Relaxed structures from a DFT study of these cases:
- MoF6 adsorbed on bare Ru(10-10)
- the reaction MoF6 → MoF5* + F* on bare Ru(10-10)

They can include metastable forms and reference structures, such as a clean host or a free molecule. Learned potentials proposed many of the starting structures, and made any amorphous part.

A slab (F6MoRu64, net moment 0.3 μB), relaxed in r2SCAN+rVV10 with the first 32 atoms held:
71
Lattice="10.788 0 0 -5.394 8.5036 0 0 0 25" pbc="T T F"
Ru 0 1.063 6
Ru 2.697 1.063 6
Ru 5.394 1.063 6
Ru 8.091 1.063 6
Ru -2.697 5.315 6
Ru 0 5.315 6
Ru 2.697 5.315 6
Ru 5.394 5.315 6
Ru -1.348 3.189 6.779
Ru 1.348 3.189 6.779
Ru 4.045 3.189 6.779
Ru 6.743 3.189 6.779
Ru -4.045 7.441 6.779
Ru -1.348 7.441 6.779
Ru 1.348 7.441 6.779
Ru 4.045 7.441 6.779
Ru 1.348 1.063 8.336
Ru 4.045 1.063 8.336
Ru 6.743 1.063 8.336
Ru 9.44 1.063 8.336
Ru -1.348 5.315 8.336
Ru 1.348 5.315 8.336
Ru 4.045 5.315 8.336
Ru 6.743 5.315 8.336
Ru 0 3.189 9.114
Ru 2.697 3.189 9.114
Ru 5.394 3.189 9.114
Ru 8.091 3.189 9.114
Ru -2.697 7.441 9.114
Ru 0 7.441 9.114
Ru 2.697 7.441 9.114
Ru 5.394 7.441 9.114
Ru -0.001 1.064 10.705
Ru 2.695 1.062 10.703
Ru 5.393 1.062 10.705
Ru 8.089 1.064 10.703
Ru -2.7 5.315 10.705
Ru 0.005 5.315 10.711
Ru 2.695 5.315 10.704
Ru 5.41 5.315 10.666
Ru -1.341 3.184 11.481
Ru 1.355 3.191 11.494
Ru 4.048 3.196 11.477
Ru 6.737 3.189 11.468
Ru -4.051 7.442 11.468
Ru -1.341 7.446 11.481
Ru 1.355 7.439 11.494
Ru 4.048 7.435 11.477
Ru 1.337 1.029 13.003
Ru 9.424 1.047 13.006
Ru 4.03 1.079 13.006
Ru 6.732 1.098 13.004
Ru -1.351 5.315 13.004
Ru 1.303 5.315 13.042
Ru 4.078 5.315 12.959
Ru 6.758 5.315 12.984
Ru -0.034 3.161 13.694
Ru 2.695 3.242 13.724
Ru 8.106 3.182 13.692
Ru -2.682 7.449 13.692
Ru 2.695 7.388 13.723
Ru -0.034 7.469 13.694
Ru 5.395 3.184 13.758
Ru 5.395 7.446 13.758
F 1.295 5.315 15.426
Mo 3.28 5.315 15.494
F 4.981 4.085 15.559
F 4.98 6.546 15.56
F 2.685 3.405 15.807
F 2.685 7.226 15.807
F 3.636 5.315 17.334

A slab (F6MoRu64, net moment 0.2 μB), relaxed in r2SCAN+rVV10 with the first 32 atoms held:
71
Lattice="10.788 0 0 -5.394 8.5036 0 0 0 25" pbc="T T F"
Ru 0 1.063 6
Ru 2.697 1.063 6
Ru 5.394 1.063 6
Ru 8.091 1.063 6
Ru -2.697 5.315 6
Ru 0 5.315 6
Ru 2.697 5.315 6
Ru 5.394 5.315 6
Ru -1.348 3.189 6.779
Ru 1.348 3.189 6.779
Ru 4.045 3.189 6.779
Ru 6.743 3.189 6.779
Ru -4.045 7.441 6.779
Ru -1.348 7.441 6.779
Ru 1.348 7.441 6.779
Ru 4.045 7.441 6.779
Ru 1.348 1.063 8.336
Ru 4.045 1.063 8.336
Ru 6.743 1.063 8.336
Ru 9.44 1.063 8.336
Ru -1.348 5.315 8.336
Ru 1.348 5.315 8.336
Ru 4.045 5.315 8.336
Ru 6.743 5.315 8.336
Ru 0 3.189 9.114
Ru 2.697 3.189 9.114
Ru 5.394 3.189 9.114
Ru 8.091 3.189 9.114
Ru -2.697 7.441 9.114
Ru 0 7.441 9.114
Ru 2.697 7.441 9.114
Ru 5.394 7.441 9.114
Ru 0.001 1.064 10.702
Ru 2.698 1.065 10.707
Ru 5.395 1.061 10.702
Ru 8.092 1.062 10.707
Ru -2.697 5.315 10.701
Ru 0.006 5.315 10.709
Ru 2.684 5.315 10.67
Ru 5.394 5.314 10.696
Ru -1.355 3.184 11.483
Ru 1.353 3.187 11.472
Ru 4.045 3.197 11.483
Ru 6.738 3.188 11.487
Ru -4.049 7.442 11.487
Ru -1.355 7.446 11.484
Ru 1.353 7.443 11.473
Ru 4.045 7.433 11.484
Ru 6.747 1.035 13.004
Ru 9.454 1.048 13.005
Ru 1.353 1.092 13.004
Ru 4.06 1.08 13.005
Ru -1.356 5.315 13.005
Ru 1.334 5.315 12.984
Ru 4.02 5.315 12.966
Ru 6.773 5.315 13.009
Ru -0.019 3.184 13.693
Ru 8.114 3.173 13.692
Ru 5.409 3.259 13.732
Ru -0.019 7.443 13.693
Ru 5.408 7.369 13.732
Ru -2.674 7.458 13.692
Ru 2.697 3.176 13.76
Ru 2.697 7.455 13.759
F 3.07 4.095 15.544
Mo 4.808 5.317 15.544
F 3.07 6.539 15.544
F 5.323 3.354 15.796
F 6.682 5.316 15.842
F 5.323 7.278 15.796
F 4.35 5.317 17.355

A slab (F6MoRu64, net moment 0.2 μB), relaxed in r2SCAN+rVV10 with the first 32 atoms held:
71
Lattice="10.788 0 0 -5.394 8.5036 0 0 0 25" pbc="T T F"
Ru 0 1.063 6
Ru 2.697 1.063 6
Ru 5.394 1.063 6
Ru 8.091 1.063 6
Ru -2.697 5.315 6
Ru 0 5.315 6
Ru 2.697 5.315 6
Ru 5.394 5.315 6
Ru -1.348 3.189 6.779
Ru 1.348 3.189 6.779
Ru 4.045 3.189 6.779
Ru 6.743 3.189 6.779
Ru -4.045 7.441 6.779
Ru -1.348 7.441 6.779
Ru 1.348 7.441 6.779
Ru 4.045 7.441 6.779
Ru 1.348 1.063 8.336
Ru 4.045 1.063 8.336
Ru 6.743 1.063 8.336
Ru 9.44 1.063 8.336
Ru -1.348 5.315 8.336
Ru 1.348 5.315 8.336
Ru 4.045 5.315 8.336
Ru 6.743 5.315 8.336
Ru 0 3.189 9.114
Ru 2.697 3.189 9.114
Ru 5.394 3.189 9.114
Ru 8.091 3.189 9.114
Ru -2.697 7.441 9.114
Ru 0 7.441 9.114
Ru 2.697 7.441 9.114
Ru 5.394 7.441 9.114
Ru 0.001 1.062 10.702
Ru 2.698 1.062 10.707
Ru 5.395 1.065 10.702
Ru 8.092 1.064 10.707
Ru -2.71 5.315 10.67
Ru -0.001 5.315 10.696
Ru 2.696 5.315 10.701
Ru 5.4 5.315 10.708
Ru -1.349 3.196 11.483
Ru 1.344 3.188 11.488
Ru 4.038 3.184 11.484
Ru 6.747 3.187 11.472
Ru -4.041 7.443 11.472
Ru -1.349 7.433 11.483
Ru 1.344 7.442 11.488
Ru 4.039 7.446 11.484
Ru 1.353 1.034 13.004
Ru 4.059 1.047 13.005
Ru 6.747 1.092 13.004
Ru 9.453 1.079 13.005
Ru -1.374 5.315 12.966
Ru 1.378 5.315 13.01
Ru 4.04 5.315 13.005
Ru 6.726 5.315 12.983
Ru 2.72 3.174 13.693
Ru 5.375 3.184 13.693
Ru 0.014 3.26 13.731
Ru 0.014 7.37 13.731
Ru 5.375 7.446 13.693
Ru 2.721 7.456 13.693
Ru 8.091 3.176 13.758
Ru -2.697 7.453 13.759
F -2.322 4.092 15.544
Mo -0.584 5.313 15.542
F -2.323 6.536 15.544
F -0.069 3.352 15.797
F 1.293 5.314 15.833
F -0.068 7.274 15.797
F -1.039 5.313 17.355

A slab (F6MoRu64, net moment 0.3 μB), relaxed in r2SCAN+rVV10 with the first 32 atoms held:
71
Lattice="10.788 0 0 -5.394 8.5036 0 0 0 25" pbc="T T F"
Ru 0 1.063 6
Ru 2.697 1.063 6
Ru 5.394 1.063 6
Ru 8.091 1.063 6
Ru -2.697 5.315 6
Ru 0 5.315 6
Ru 2.697 5.315 6
Ru 5.394 5.315 6
Ru -1.348 3.189 6.779
Ru 1.348 3.189 6.779
Ru 4.045 3.189 6.779
Ru 6.743 3.189 6.779
Ru -4.045 7.441 6.779
Ru -1.348 7.441 6.779
Ru 1.348 7.441 6.779
Ru 4.045 7.441 6.779
Ru 1.348 1.063 8.336
Ru 4.045 1.063 8.336
Ru 6.743 1.063 8.336
Ru 9.44 1.063 8.336
Ru -1.348 5.315 8.336
Ru 1.348 5.315 8.336
Ru 4.045 5.315 8.336
Ru 6.743 5.315 8.336
Ru 0 3.189 9.114
Ru 2.697 3.189 9.114
Ru 5.394 3.189 9.114
Ru 8.091 3.189 9.114
Ru -2.697 7.441 9.114
Ru 0 7.441 9.114
Ru 2.697 7.441 9.114
Ru 5.394 7.441 9.114
Ru 0.002 1.063 10.703
Ru 2.698 1.062 10.705
Ru 5.396 1.062 10.703
Ru 8.092 1.064 10.705
Ru -2.703 5.315 10.711
Ru 0.003 5.315 10.705
Ru 2.68 5.315 10.666
Ru 5.396 5.315 10.704
Ru -1.356 3.184 11.481
Ru 1.354 3.188 11.468
Ru 4.043 3.196 11.477
Ru 6.736 3.191 11.494
Ru -4.052 7.439 11.494
Ru -1.356 7.446 11.481
Ru 1.354 7.442 11.468
Ru 4.043 7.434 11.477
Ru 6.753 1.029 13.003
Ru 9.455 1.047 13.005
Ru 1.359 1.097 13.004
Ru 4.061 1.079 13.005
Ru -1.346 5.315 13.003
Ru 1.333 5.315 12.983
Ru 4.012 5.315 12.958
Ru 6.788 5.315 13.043
Ru -0.014 3.181 13.692
Ru 5.395 3.242 13.723
Ru 8.125 3.161 13.694
Ru -0.014 7.449 13.691
Ru 5.395 7.388 13.723
Ru -2.663 7.469 13.694
Ru 2.696 3.184 13.758
Ru 2.696 7.446 13.758
F 6.798 5.316 15.42
Mo 4.811 5.315 15.493
F 3.112 4.084 15.56
F 3.111 6.546 15.56
F 5.408 3.405 15.807
F 5.407 7.225 15.807
F 4.457 5.315 17.334

A slab (F6MoRu64, net moment 0.5 μB), relaxed in r2SCAN+rVV10 with the first 32 atoms held:
71
Lattice="10.788 0 0 -5.394 8.5036 0 0 0 25" pbc="T T F"
Ru 0 1.063 6
Ru 2.697 1.063 6
Ru 5.394 1.063 6
Ru 8.091 1.063 6
Ru -2.697 5.315 6
Ru 0 5.315 6
Ru 2.697 5.315 6
Ru 5.394 5.315 6
Ru -1.348 3.189 6.779
Ru 1.348 3.189 6.779
Ru 4.045 3.189 6.779
Ru 6.743 3.189 6.779
Ru -4.045 7.441 6.779
Ru -1.348 7.441 6.779
Ru 1.348 7.441 6.779
Ru 4.045 7.441 6.779
Ru 1.348 1.063 8.336
Ru 4.045 1.063 8.336
Ru 6.743 1.063 8.336
Ru 9.44 1.063 8.336
Ru -1.348 5.315 8.336
Ru 1.348 5.315 8.336
Ru 4.045 5.315 8.336
Ru 6.743 5.315 8.336
Ru 0 3.189 9.114
Ru 2.697 3.189 9.114
Ru 5.394 3.189 9.114
Ru 8.091 3.189 9.114
Ru -2.697 7.441 9.114
Ru 0 7.441 9.114
Ru 2.697 7.441 9.114
Ru 5.394 7.441 9.114
Ru -0.003 1.061 10.708
Ru 2.69 1.062 10.701
Ru 5.4 1.062 10.701
Ru 8.094 1.061 10.708
Ru -2.701 5.307 10.706
Ru 0.003 5.306 10.706
Ru 2.69 5.313 10.684
Ru 5.401 5.313 10.684
Ru -1.349 3.189 11.482
Ru 1.35 3.193 11.472
Ru 4.045 3.185 11.473
Ru 6.74 3.193 11.473
Ru 4.045 7.423 11.476
Ru -4.055 7.451 11.485
Ru -1.348 7.468 11.492
Ru 1.358 7.451 11.485
Ru 4.044 5.285 12.941
Ru 9.44 1.022 12.992
Ru 1.354 1.118 13.005
Ru 4.045 1.125 13.011
Ru 6.737 1.118 13.004
Ru -1.35 5.344 12.991
Ru 1.303 5.306 12.979
Ru 6.787 5.308 12.98
Ru -0.047 3.166 13.739
Ru 8.137 3.165 13.739
Ru -2.69 7.455 13.678
Ru -0.007 7.454 13.679
Ru 2.682 3.197 13.786
Ru 5.409 3.195 13.785
Ru 2.686 7.377 13.757
Ru 5.406 7.376 13.757
F -1.347 3.208 15.379
F 2.725 4.302 15.537
F 5.371 4.305 15.535
Mo 4.045 5.895 15.512
F 5.397 7.355 15.849
F 2.693 7.353 15.851
F 4.047 5.578 17.356
